Computed values

We ran r²SCAN on BaLa2MgS5 [I4/mcm] (-1% uniaxial strain along [110]) and found that its electron effective mass m* is 0.54 m0.